DFT results

O vacancy occupied by a single H atom in amorphous In-Ga-Zn-O (In:Ga:Zn = 1:3:6) by HSE06 (remark: a learned potential made the glass; not checked against measurements) => standard deviation over sites of the lowest single-hop barrier (charge +1, from H on metal to a hydroxyl) 0.32 eV, standard deviation over sites of the lowest single-hop barrier (charge +1, H moves among the metals) 0.57 eV
In-doped layered hexagonal AlN (33.3% of cation sites, layers held flat), clamped to the wurtzite phase's (0001) plane at +3% biaxial strain, one quasi-random Al32In16N48 cell by GGA-PBEsol (remark: the same calculation in HSE06 missed its lab check) => calculated band gap (counting any defect levels) 1.54 eV
interstitial H near the interface of nitrided SiO2 on 4H-SiC(11-20), 5.5 Å into the amorphous SiO2 from interface 1, bonded to 1 O at charge +1, bonded to 1 Si at charge -1 by HISS (remark: one site in one model; a metastable level in HSE06; its depth differs with its charge; the same calculation in HSE06 missed its lab check) => transition level above valence band of 4H-SiC (+1/0) 2.87 eV, transition level above valence band of 4H-SiC (0/-1) 1.69 eV
gas-phase silyl-transfer TS leading from the reactants Si(OCH3)4 and Si2H6 to the products CH3OSi(OCH3)(SiH3)OCH3 and SiH3OCH3, singlet path by ωB97X-D3(BJ) => Si-O distance (forming bond) 1.80 Å, Si-O Mayer bond order (forming bond) 0.64
amorphous form of InGaZnO4, O atom (bonded to 3 In; 3.34 Å from the defect) at an O vacancy (charge 0; the missing O was bonded to 1 In, 1 Ga and 1 Zn; nearest metals Ga at 1.7 Å, Zn at 1.8 Å, In at 2.4 Å, Zn at 3.2 Å and In at 3.4 Å) by HSE06 on r²SCAN geometries (remark: such values missed their lab check; a learned potential made the glass) => quadrupole coupling C_Q of ¹⁷O 5.21 MHz
diamond-cubic Ge (Fd-3m), oxygen in an interstitial position complexed with oxygen in an interstitial position, at the measured lattice, charge 0, Cs symmetry, local vibrational mode: the 3rd highest of 4, shared by the defect's O and O by HSE06 => harmonic wavenumber (64-site cell, one k-point) 549 cm-1
amorphous SiO2 with 4.1 OH per nm², reaction O-[C3H9Si]* + Mo(NMe2)4 → O-Mo(NMe2)3* + [C3H9Si]NMe2 (Mo(NMe2)4 = tetrakis(dimethylamido)molybdenum) at a full inhibitor layer of (dimethylamino)trimethylsilane (bound by SiMe3(NMe2) + H* → SiC3H9* + C2H7N; 2.8 per nm²), 1.45 nm² cell by ωB97M-V//r²SCAN+rVV10 (remark: not checked against measurements; one patch of a glass that a learned potential made; the slab has a lower form) => transition-state energy (relative to the separated reactants) 1.89 eV, activation barrier (from the adsorbed state) 2.52 eV, reaction energy (from the separated reactants to the separated products) 0.02 eV
gas-phase reaction ZrCl3(OiPr) → ZrCl3(OH) + propene by transition-state theory on ωB97M-V//PBE0-D3(BJ) (remark: not checked against measurements) => log10 of the high-pressure rate constant in s⁻¹ (200 °C) -11.5, log10 of the high-pressure rate constant in s⁻¹ (300 °C) -7.1, log10 of the high-pressure rate constant in s⁻¹ (400 °C) -4.0
PtAl (P213), freestanding 1.03 nm (110) film, 18 atomic layers, both faces Al-terminated and cut 0.65 Å above the next Al/Pt layer, 300 K, current along [1-10] by RPBE on rescaled r²SCAN geometries (remark: not checked against measurements) => ballistic conductance per width 5.18 G₀/nm, ballistic conductance per cross-sectional area 0.383 ×10¹⁵ S/m², ratio to the bulk's ballistic conductance per area 1.69, ratio to the bulk's conductivity (at the same constant relaxation time) 1.39
dissociation of adsorbed CH3C into adsorbed CH2C and H on Ir(211) by harmonic transition-state theory on r²SCAN+rVV10//rev-vdW-DF2 (remark: the same calculation in rev-vdW-DF2 missed its lab check on barriers) => log10 of the forward rate constant in s⁻¹ (200 °C) 8.3, log10 of the forward rate constant in s⁻¹ (300 °C) 9.0, log10 of the forward rate constant in s⁻¹ (400 °C) 9.5, log10 of the backward rate constant in s⁻¹ (300 °C, per site at unit coverages) 6.0
the aqueous cleavage of the Si-H bond of Si(BH3⁻)(SiH3)(OH)-H (a cluster model of silicon with boron) by OH⁻, 3 further explicit waters, etchant at 1 mol/L, associative path by r²SCAN-D4/SMD//B3LYP-D4 (remark: this method missed its lab check; continuum solvation is poor at so high a charge) => Gibbs energy of the product complex relative to the separated reactants (25 °C) -65.2 kJ/mol
reactant complex of the gas-phase reaction Mo(cyclo[CH2CHCHCHCHCHCH])(CO)2 + cyclo[NHSiH2NHSiH2] → MoH(cyclo[CH2CHCHCHCHCHCH])(cyclo[NSiH2NHSiH2])(CO)2, singlet; second reactant: a molecular model of a silazane ring of two Si; surface modeled: silicon nitride by ωB97X-D3(BJ) (remark: a structure keeps a stray imaginary mode) => entropy at 298 K and 1 bar relative to the separated reactants -180.8 J/(mol K)
the aqueous cleavage of the Si-N bond of Si(NH2)2F-NHSiH3 (a cluster model of silicon nitride) by acid hydrolysis with H3O⁺, 4 further explicit waters, etchant at 1 mol/L, associative path by LC-ωPBE-D3(BJ)/SMD//B3LYP-D4 (remark: this method missed its lab check) => Gibbs energy of the reactant complex relative to the separated reactants (25 °C) -2.7 kJ/mol, Gibbs energy of the first transition state relative to the separated reactants (Si-O forms, 25 °C) 14.8 kJ/mol, Gibbs energy of the first intermediate relative to the separated reactants (adduct, 25 °C) -19.3 kJ/mol, Gibbs energy of the third transition state relative to the separated reactants (H transfer, 25 °C) -25.5 kJ/mol, Gibbs energy of the third intermediate relative to the separated reactants (adduct, 25 °C) -51.8 kJ/mol, Gibbs energy of the fourth transition state relative to the separated reactants (Si-N breaks, 25 °C) -14.2 kJ/mol
TiN (100), bare, bis(cyclopentadienyl)ruthenium adsorbed on a full inhibitor layer of ethanol (bound by EtOH → C2H5O* + ½ H2; 6.7 per nm²), less one molecule per cell,, 1.78 nm² cell by transition-state theory on rev-vdW-DF2//r²SCAN+rVV10 (remark: not checked against measurements; its electronic state is in doubt; with estimated vibrations) => Arrhenius activation energy of molecular desorption (250 °C) 0.50 eV, log10 of the rate constant of molecular desorption in s⁻¹ (150 °C) 10.3, log10 of the rate constant of molecular desorption in s⁻¹ (250 °C) 11.5, log10 of the rate constant of molecular desorption in s⁻¹ (350 °C) 12.2
wurtzite-structure ZnO with 8.33% of its cation sites occupied by Be, (0001) film at -3% biaxial strain, one quasi-random Zn44Be4O48 cell, single domain by r²SCAN (remark: not checked against measurements) => elastic constant C11 228 GPa, elastic constant C12 141 GPa, elastic constant C13 126 GPa, elastic constant C33 293 GPa, elastic constant C44 36 GPa
diamond cubic Si (Fd-3m), gold in an interstitial position, charge 0, spin 1/2, about Td symmetry, nucleus: Si with 4 Si at 2.36 Å, 7.08 Å from the atom with the most spin, mean of 4 alike by PBEsol on HSE06 geometries (remark: this charge is never the stable one; probably depends on the cell's size) => net spin on the atom (in its Voronoi cell) 0.002 electrons